amorphous In-Zn oxide (In:Zn = 1:3), metal with a share of the trapped electrons at an O vacancy (charge 0)
functional: HSE06 on r²SCAN geometries
remark: such values missed their lab check; a learned potential made the glass; some sites may ionize in a larger cell; some sites aren't minima in HSE06; some sites include a lasting rearrangement of the glass
⁶⁷Zn nuclear quadrupole coupling constant C_Q (mean absolute value, 16 sites with Zn in that position): 23.9 MHz
⁶⁷Zn NMR quadrupolar coupling magnitude abs(C_Q), lowest of 16 Zn sites: 9.5 MHz
maximum magnitude of the ⁶⁷Zn quadrupolar coupling constant C_Q over 16 sites where that atom is Zn: 46.2 MHz
1σ dispersion in the magnitude of C_Q (e²qQ/h) for ⁶⁷Zn over 16 zinc sites: 13.4 MHz

the reaction Ru(CO)4* + O* → Ru(CO)3* + CO2* on Ru(0001) precovered with 5.0 O per nm², 1.59 nm² cell
functional: rev-vdW-DF2
remark: this method missed its lab check on clean surfaces' barriers; a ligand is bound by another atom than usual; the barrier may be too low, as DFT didn't follow the whole path; DFT didn't follow the whole path
activation barrier from reactants adsorbed at infinite separation: 1.71 eV

bare Mo(110), band of the bend of CH bonded to two C and Mo (mixed with the bend of CH bonded to two C and two Mo; the 2nd highest in wavenumber of 6 such; one mode per cell) at the reacting site after the step aniline → NHPh* + H* (aniline dissociates at a bond to H), 1.1 nm² cell
functional: rev-vdW-DF2
remark: such values missed their lab check in r2SCAN+rVV10; the product may have lower forms
harmonic frequency ω: 1228 cm-1

a-GaZnO (Ga:Zn = 1:5), Ga atom (bonded to 4 O; 3.12 Å from the defect) at interstitial H (charge -1; as a hydroxyl; nearest metals Zn at 2.4 Å, Zn at 2.4 Å, Zn at 2.5 Å, Ga at 2.6 Å and Zn at 2.8 Å)
functional: r²SCAN
remark: such values missed their lab check; a learned potential made the glass; metals trap two of the electrons, and in HSE06 such forms are almost never as stable as charge +1
⁷¹Ga QCC (C_Q): -12.0 MHz
electric field gradient asymmetry parameter: 0.85

reaction AlH3(N(CH3)3)* → AlH3* + N(CH3)3* on Al/Ni-terminated NiAl(110) precovered with 2.4 dmap per nm², 1.64 nm² cell, dmap: 1-dimethylamino-2-propoxide
functional: optB88-vdW//rev-vdW-DF2
remark: the same calculation in rev-vdW-DF2 missed its lab check on clean surfaces' barriers; the layer has a lower arrangement that the search missed; the barrier may be far too high, as the path may not begin at the reactant's lowest pose; any barrier to entering the layer is left out
E<sub>TS</sub> relative to the gas-phase reactant: -0.80 eV

amorphous-phase InGaZnO<sub>4</sub>, metal atom (of those within 4 Å) whose 1s level changes most at interstitial H (charge +1)
functional: LAK on r²SCAN geometries
remark: such values missed their lab check; a learned potential made the glass; some sites include a lasting rearrangement of the glass
arithmetic mean of the unsigned ⁷¹Ga quadrupole couplings C_Q (eQV_zz/h) at 26 such gallium sites: 17.3 MHz
lower end of the range of unsigned ⁷¹Ga quadrupole couplings C_Q at 26 such gallium sites: 9.2 MHz
max abs(C_Q) of ⁷¹Ga for 26 sites with Ga as that atom: 30.7 MHz
site-to-site variation (1σ) in the magnitude of the ⁷¹Ga nuclear quadrupole coupling constant C_Q among 26 gallium sites: 5.2 MHz
mean abs. C_Q(⁷¹Ga), 18 GaO_4 sites: 17.4 MHz

shorted capacitor of polar (Pca21) Hf0.5Zr0.5O2 (001) on Ti-ended TiN(111) and under Ir(111), 8 cation planes thick, ordered alloy, rock-salt TiN and fcc Ir strained to fit the film, abrupt single-domain model, polarization counted from cubic fluorite, polarized toward the top interface
functional: PBEsol on r²SCAN+rVV10 geometries
remark: the same calculation in HSE06 missed its lab check; the top electrode is strained by up to 6.9%
Schottky barrier for electrons Φ<sub>Bn</sub> (P away from the contact): 0.96 eV
electron Schottky barrier height with polarization pointing toward the interface: 2.60 eV
depth of the valence-band maximum below the electrode Fermi level (P away from the interface): 3.13 eV
hole SBH at the interface on the head side of the polarization vector: 1.49 eV

model 2 of an amorphous SiO<sub>2</sub> film on amorphous InGaZnO<sub>4</sub>, Ga atom (bonded to 3 O at 1.82 to 1.96 Å and 1 N at 1.91 Å; bonded to the added N; 4.1 Å into the amorphous InGaZnO4 from the interface) at an O vacancy with added N (charge +1; 2.2 Å into the amorphous InGaZnO4 from the interface) in a stack
functional: HSE06 ΔSCF
remark: atoms' shifts narrowly missed their lab check; one small model of the interface; includes a wider rearrangement of the stack; atoms move off their sites
change in the same atom's Ga 2p binding energy on introducing the defect: 0.43 eV

(101)-oriented TiO<sub>2</sub>/ZrO<sub>2</sub> superlattice in the rutile structure, 1 and 3 cation planes in turn, stress-free, space group Pc, the ideal rutile cell's axes
functional: r²SCAN+rVV10
remark: not checked against measurements; the cell is polar, so this may be a frozen ferroelectric's response; undoped rutile TiO2 comes out much too soft
ionic polarization P<sub>ion</sub> (nominal charges): 8.6 μC/cm2

HfO<sub>2</sub>, tetragonal, S.G. P42/nmc, cation sites 3.12% Ba and 3.12% Mo, stress-free, one quasi-random Hf30BaMoO64 cell
functional: r²SCAN+rVV10
ECN(Ba): 7.9
mean Ba bond length: 2.527 angstrom
ECN(Hf): 6.5
mean Hf bond length: 2.131 angstrom
ECN(Mo): 4.0
mean Mo bond length: 1.790 angstrom

amorphous In-Ga-Zn oxide (In:Ga:Zn = 1:2:1), Zn atom (neighbours O at 1.86, 1.96, 1.97 and 2.11 Å; nearest metal Zn at 2.68 Å; 3.55 Å from the defect) at interstitial H (charge +1; as a hydroxyl; nearest metals Ga at 2.3 Å, In at 2.6 Å, Ga at 2.8 Å, Ga at 2.8 Å and Ga at 2.9 Å)
functional: HSE06 on r²SCAN geometries
remark: such values missed their lab check; a learned potential made the glass
⁶⁷Zn C_Q: -29.9 MHz
electric field gradient asymmetry parameter: 0.67

SiO<sub>2</sub>(101) (α-cristobalite, 4.9 single silanols/nm²), band of the skeletal bend at CH bonded to two C and Ru (mixed with the bend of CH bonded to two C and Ru; skeletal bend at Ru bonded to five C and two O; the higher in wavenumber of 2 such; one mode per cell) at the reacting site before the step O-Ru(C5H5)* + H2O + H2O → O-Ru(OH)* + CpH + H2O (earlier: RuCp2 binds at O-H and loses Cp as CpH), 1.6 nm² cell
functional: GGA-PBEsol
remark: not checked against measurements; rough, from few k-points
total in-plane IR intensity per cell (both components added): 14 km/mol

N vacancy with added O near the HfO<sub>2</sub>/GaN(0001) interface, 1.5 Å into the GaN from interface 1, the Ga face, (0001), of GaN against HfO2
functional: TASK
remark: one site in one model; a metastable level in HSE06; the same calculation in HSE06 missed its lab check
ε(+1/0) − E<sub>VBM</sub>, GaN: 3.11 eV

wurtzite AlN (P63mc), Y on Al's site next to Zr on Al's site, charge 0, spin 1/2, about Cs symmetry
functional: DD-PBE0 on HSE06 geometries
total net spin on aluminum atoms: 0.13 electrons
total net spin on nitrogen atoms: 0.24 electrons
total net spin on yttrium atoms: 0.10 electrons
total net spin on zirconium atoms: 0.53 electrons

isolated Cs atom on a suspended pristine InSe monolayer, where it lands, in a periodic sheet of 64 atoms
functional: HSE06+rVV10 on r²SCAN+rVV10 geometries
remark: the spin state depends on the k-mesh
ε<sub>HOMO</sub> relative to E<sub>vac</sub> on the atom's side: -3.13 eV
ε<sub>LUMO</sub> relative to E<sub>vac</sub> on the atom's side: -2.99 eV

NiSi<sub>2</sub> (Fm-3m), interstitial rhenium
functional: r²SCAN
q<sub>Bader</sub>(Re): -0.61 e
μ(Re): 0 μB
defect relaxation volume: 13.2 Å3
minimum Re-Si distance: 2.48 angstrom
minimum Re-Ni distance: 2.73 angstrom

OH-terminated amorphous HfO<sub>2</sub> (6.7 OH nm⁻²), surface O atom (bonded to H and Hf, and to Al of the adsorbate; level with the adsorbate-free surface's top heavy atom) beside the adsorbed product of the step O-H* + AlCl3 → O-AlCl2* + HCl, coverage 0.84 per nm²
functional: HSE06 ΔSCF on r²SCAN+rVV10 geometries
remark: its lab check passed, but had no case like this; one small patch, and a learned potential made the glass; the product may have lower forms
E<sub>B</sub>(O 1s) (adsorbate-free surface E<sub>vac</sub> = 0, calibrated to one experimental line): 537.37 eV
O 1s binding energy shift relative to the substrate peak: 3.02 eV

bare (111)-oriented rhodium surface, ordered monolayer of the amine C8H19N (R-NH2 → RNH2*, R = octyl), 4.6 molecules per nm², 2 per cell
functional: BEEF-vdW on rev-vdW-DF2 geometries
remark: not checked against measurements
grafting energy per molecule from the vapour onto the ungrafted surface (favourable when negative): -1.05 eV
work function of the bare surface: 5.36 eV

Rh in place of one Si atom 4.6 Å below the Si/Ti-terminated C54-TiSi2(131) surface, axes a < b < c
functional: rev-vdW-DF2
remark: this method missed its lab check on pure metals
formation energy of substitutional Rh on the Si site (referenced to the elemental solids): 0.98 eV

TaN (P-62m), vacancy-assisted iron migration, on Ta's site, paired with a vacancy of Ta
functional: RPBE on r²SCAN geometries
remark: the same calculation in r2SCAN missed its lab check; may not be converged with the cell's size
activation energy of diffusion at a fixed vacancy concentration: 3.65 eV

*CH<sub>3</sub>CH<sub>2</sub>I → *CH<sub>2</sub>CH<sub>2</sub>I + *H on Ir(111) predosed with iodine to 4.8 atoms nm⁻², 1.03 nm² cell
functional: rev-vdW-DF2
remark: the layer rearranges into a higher form than its reference, and a lower one may exist
C–H distance in the transition state, breaking bond: 1.53 angstrom
ν‡ (magnitude of the imaginary frequency, fixed slab): 759 cm-1
Q<sub>ads</sub>^TS (Bader, net): 0.21 e
zero-point energy correction to the forward activation energy: -0.14 eV

interstitially incorporated H in amorphous In–Ga–Sn–Zn–O (atomic ratio In:Ga:Sn:Zn = 2:1:1:2), 145-atom sample no. 1, Fermi level at the conduction band minimum, against ½H2
functional: HSE
remark: a learned potential made the glass; the activation energy is too high, to judge by measurements on In-Ga-Zn oxides
E<sub>form</sub>,min + E<sub>mig</sub> (long-range), charge +1: 0.36 eV

AlCl3 adsorbed on Al-terminated θ-CuAl2(001) precovered with 2.2 Me-amd per nm², 1.83 nm² cell, Me-amd: N,N'-dimethylacetamidinate
functional: RPBE//rev-vdW-DF2
remark: the same calculation in rev-vdW-DF2 missed its lab check on clean surfaces; the layer has a lower arrangement that the search missed
E<sub>ads</sub> (negative if bound): -0.71 eV

aqueous Ge–N bond cleavage by H2O in GeF<sub>3</sub>-NH<sub>2</sub> (oxidized Ge nitride surface cluster), 3 further explicit waters, in pure water, associative path
functional: r²SCAN-D4/SMD//B3LYP-D4
remark: this method missed its lab check; no saddle was found, so a constrained structure stands in for it
ΔG of TS1 for Ge-O bond formation at 25 °C with respect to the separate reactants: 25.3 kJ/mol